DFT results

[RPBE//rev-vdW-DF2] cyclo[C(CH2)CHCHCHCH]_ad + O_ad → cyclo[C(CH)CHCHCHCH]_ad + OH_ad on the (100) surface of Rh: E_act vs. separately adsorbed reactants = 1.53 eV
[optB88-vdW//rev-vdW-DF2] reaction Ir(CH2CHCH2)2* + H* → Ir(CH2CHCH2)* + CH3CHCH2* on the Ir(100) surface (remark: the same calculation in rev-vdW-DF2 missed its lab check; only an estimate, as no saddle converged): E_act vs. separately adsorbed reactants = 1.43 eV